According to evGW0@r2SCAN, Mg3SeTe2 in Cm has a computed Eg of 3.87 eV.
According to HSE06, the (110) surface of Zr3RhN in Cmcm (6.2 Å film) has a computed Eg of 0.00 eV.
According to HSE06, a (100)-oriented surface of ScZr2In3 in Cmmm (d_slab = 6.6 Å) has a computed Eg of 0.00 eV.
According to r2SCAN+D3(BJ), the (110) surface of ScPdIn2 in C2/m (6.7 Å film) has a computed Eg of 0.00 eV.
At the HSE06 level, a (10-10) film of Pd6Sn2Si (about 12 Å thick (on the ordered crystal's own axes), with Ag for the outermost Pd) shows a computed Eg of 0.00 eV.
At the GGA-PBEsol level, a (110)-oriented surface of MgIrZn in I4mm (d_slab = 13.3 Å) shows a computed Eg of 0.00 eV.
At the HSE06 level, IrAgPtNiAl4 in Amm2 shows a computed Eg of 0.00 eV.
According to HSE06, a (0001)-oriented surface of Y4Ir2Pd in R-3m (d_slab = 15.6 Å) has a computed Eg of 0.00 eV.
According to HSE06, a (11-20)-oriented surface of YAgSe2 in P-3m1 (d_slab = 12.1 Å) has a computed Eg of 2.37 eV.
According to HSE06, BaCuAs in I4_1md has a computed Eg of 0.70 eV.
At the mBEEF level, InSbTe4 in C2/m shows a computed Eg of 0.00 eV.
At the BEEF-vdW level, a (101)-oriented surface of Tl2WBr6 in I4/m (d_slab = 5.9 Å) shows a computed Eg of 0.00 eV.
Experimentally, bulk Pd0.5Co0.5 (alloy) has a band gap of 0 eV (metallic, no gap). At the HSE06 level, a (11-20)-oriented surface of CoPd in P-6m2 (d_slab = 4.0 Å) shows a computed Eg of 0.00 eV.
At the PBEsol0 level, CaPbGeO4 in Fdd2 shows a computed Eg of 4.82 eV.
At the PBEsol+DMFT level, a (001)-oriented surface of HfNi4P2 in P4_2/mnm (d_slab = 5.3 Å) shows a computed Eg of 0.00 eV.
According to GGA-PBEsol, a (010)-oriented surface of GaAlTe3 in Cc (d_slab = 18.9 Å) has a computed Eg of 0.68 eV.
At the HSE06 level, a (001)-oriented surface of Ge5Si in C2/m (H-capped slab of thickness 10.2 Å) shows a computed Eg of 1.84 eV.
According to HSE06, In4TiVF2Cl8 in I4/mmm has a computed Eg of 0.62 eV.
At the HSE12s level, the (11-20) surface of CdGaSbTe in R3m (6.6 Å film) shows a computed Eg of 1.13 eV.
According to HSE06, the (100) surface of BeCdSe2 in Pna21 (13.5 Å film) has a computed Eg of 2.88 eV.
According to HSE12s, a (10-10)-oriented surface of La3CoAl3Sn2 in P-62m (d_slab = 6.4 Å) has a computed Eg of 0.00 eV.
At the HSE06 level, BeCu2GeS4 in C2 shows a computed Eg of 2.24 eV.
According to N12-SX, a (10-10) film of AlSiO3 (about 8 Å thick (on the ordered crystal's own axes), with Te for the outermost O) has a computed Eg of 1.30 eV.
According to sX-LDA, a sheet of Al2Si2P3Br3 in P31m (3 layers) has a computed Eg of 2.57 eV.
According to HSE06, the (110) surface of Ta5Mo in P4/mmm (9.2 Å film) has a computed Eg of 0.00 eV.
At the r2SCAN+D3(BJ) level, MgHgS2 in R-3m shows a computed Eg of 1.98 eV.
According to r2SCAN0, KRbSe2O8F2 in P1 has a computed Eg of 6.49 eV.
According to PBEsol+DMFT, Mn6WFe in Amm2 has a computed Eg of 0.00 eV.
According to WC, CaTi2In4 in I4/mmm has a computed Eg of 0.00 eV.
According to AM05, a (10-11) film of Co2PdNi2 (about 9 Å thick (on the ordered crystal's own axes)) has a computed Eg of 0.00 eV.
Experiment gives bulk Ru (hexagonal, P63/mmc) a band gap of 0 eV (a metal, no gap). At the AM05 level, a (11-20)-oriented surface of Ru in R-3m (d_slab = 5.4 Å) shows a computed Eg of 0.00 eV.
According to r²SCAN, a (010)-oriented surface of Mg2ScSn3 in Cmmm (d_slab = 14.3 Å) has a computed Eg of 0.00 eV.